{"compound": "CaLa5", "space_group": "P4/mmm", "system": "point defect Hf_{Ca}, 1/4 substitution", "method": "HSE12s", "density of states within about 0.4 eV of the Fermi level [states/eV per atom]": 1.302}
{"compound": "LaTe2S", "space_group": "Cmcm", "system": "2D sheet, 1L", "method": "PET-MAD-S 1.6 (machine-learned potential)", "remark": "doubtful: it includes the strain energy of another functional's geometry", "formation energy [eV/atom]": -1.49}
{"compound": "GdNiAl", "space_group": "P-62m", "method": "r²SCAN", "net magnetic moment [μB/atom]": 2.45}
{"compound": "InGaS2", "space_group": "C2/c", "method": "PBEsol", "remark": "without LO-TO splitting", "highest zone-center phonon frequency [cm-1]": 376}
{"compound": "PtAl4Si", "space_group": "R-3m", "system": "(10-10) surface, 4.9 Å film", "method": "HSE06", "remark": "doubtful: it includes the strain energy of another functional's geometry", "surface energy [J/m2]": 1.22}
{"compound": "InAl4P2As3", "space_group": "Cm", "system": "(010) surface, 6.0 Å film", "method": "LDA", "theoretical band gap [eV]": 0.46}
{"compound": "MgCdSSe", "space_group": "Cm", "method": "vdW-DF-cx", "hole mass (harmonic mean over directions) [m_e]": 0.508}
{"compound": "Ni3Bi2Se2", "space_group": "I2_13", "method": "PBEsol", "density of states within about 0.4 eV of the Fermi level [states/eV per atom]": 0.387}
{"compound": "ScInSnF6", "space_group": "P3", "system": "sheet, 2 layers", "method": "LDA", "remark": "doubtful", "electron affinity [eV]": 5.70}
{"compound": "CaCu2O3", "space_group": "Pmmn", "method": "HSE12s", "density of states within about 0.4 eV of the Fermi level [states/eV per atom]": 0.198}
{"compound": "UCo", "space_group": "I2_13", "system": "(110) surface, 13.2 Å thick film", "method": "r²SCAN", "theoretical band gap [eV]": 0.00}
{"compound": "Ba2Ta2O7", "space_group": "Cmcm", "system": "point defect Cs_{Ba} (12-fold site), 1/8 substitution", "method": "HSE06", "remark": "doubtful: it includes the strain energy of another functional's geometry", "substitution energy [eV]": 6.84}
{"compound": "BaMnP", "space_group": "P4/nmm", "system": "(100) surface, 9.4 Å thick film", "method": "HSE03", "net magnetic moment [μB/atom]": 0.84}
{"compound": "LaNiAu2", "space_group": "Cmcm", "system": "(010) surface, 14.6 Å thick film", "method": "PET-OMat-S (machine-learned potential)", "surface energy [J/m2]": 0.88}
{"compound": "Ga6Al2NP7", "space_group": "R3m", "system": "point defect S_{P} (site 3 of 7), 1/21 substitution", "method": "LDA", "remark": "doubtful: it includes the strain energy of another functional's geometry", "substitution energy [eV]": -0.08}
{"compound": "Ca3Al2Si2", "space_group": "Immm", "system": "(100) surface, 10.2 Å thick film", "method": "PBEsol", "density of states within about 0.2 eV of the Fermi level [states/eV per atom]": 0.770}
{"compound": "Fe3Co5", "space_group": "P4mm", "system": "Ga substituting for Co (site 1 of 5), 1 in 20", "method": "r2SCAN+rVV10", "remark": "doubtful: it includes the strain energy of another functional's geometry", "substitution energy [eV]": 0.13}
{"compound": "Pd12Au3Sb", "space_group": "P4/mmm", "system": "point defect V_{Au}^{0} (site 1 of 2), periodic cell with 32 atoms", "method": "r2SCAN+D3(BJ)-ATM", "density of states within about 0.4 eV of the Fermi level [states/eV per atom]": 0.965}
{"compound": "PtRh2S4", "space_group": "I4_1/amd", "system": "point defect Bi_{S}, 1/16 substitution", "method": "HSE03", "density of states within about 0.4 eV of the Fermi level [states/eV per atom]": 0.365}
{"compound": "V3C", "space_group": "Cmcm", "system": "(010) surface, 12.6 Å thick film", "method": "PBEsol", "surface energy [J/m2]": 3.11}
{"compound": "SrLaCuTe3", "space_group": "P2_1/m", "system": "(010) surface, 8.7 Å thick film", "method": "PET-OMat-S (machine-learned potential)", "surface energy [J/m2]": 0.44}
{"compound": "Mn2Cr3AlSe8", "space_group": "R-3m", "method": "mTASK", "largest spin moment on one atom [μB]": 4.547}
{"compound": "Zr4TaS10", "space_group": "C2/m", "system": "2D sheet, 1L", "method": "PET-MAD-S 1.6 (machine-learned potential)", "remark": "doubtful: it includes the strain energy of another functional's geometry", "formation energy [eV/atom]": -1.68}
{"compound": "YbCu4Al8", "space_group": "Immm", "system": "point defect Cu_{Al}^{0} (14-fold site), pure-element reservoirs, 26-atom supercell", "method": "r²SCAN", "formation energy [eV]": -0.11}